Calculated properties

## In3Ga3As2Sb4 (space group P3m1), neutral arsenic antisite on the gallium site (site 1 of 3), 36-atom cell, chemical potentials of the pure elements
DFT (LDA) results
remark: doubtful: it includes the strain energy of another functional's geometry
defect formation energy: 1.36 eV

## ordered YSc1.5In1.5N4 (space group Cmm2), neutral nitrogen vacancy (next to 3 In, 1 Sc and 2 Y), 32-atom cell, chemical potentials of the pure elements
PET-OMat-S (machine-learned potential) results
defect formation energy: 1.75 eV

## ordered In0.375Ga0.625Se0.75S0.25 (space group Pm), neutral indium antisite on the gallium site (site 2 of 5), 32-atom cell, chemical potentials of the pure elements
r2SCAN+D3(BJ) results
defect formation energy: 0.08 eV

## ordered InP0.5Sb0.5 (space group Pm), neutral phosphorus vacancy (site 1 of 3), 24-atom cell, chemical potentials of the pure elements
DFT (LDA) results
remark: doubtful: it includes the strain energy of another functional's geometry
defect formation energy: 2.13 eV